Computed values

1. bixbyite indium sesquioxide, calcium-for-indium substitution, charge 0, spin 1/2, on the In site with 6 O at a mean 2.18 Å, about C1 symmetry, nucleus: Ca with 6 O at 2.27 to 2.42 Å, part of the defect, 2.42 Å from the atom with the most spin: r2SCAN on HSE06 geometries (remark: a lower, rearranged state exists) ⁴³Ca nuclear quadrupole coupling constant -4.07 MHz, net spin within the atom's Voronoi cell -0.003 electrons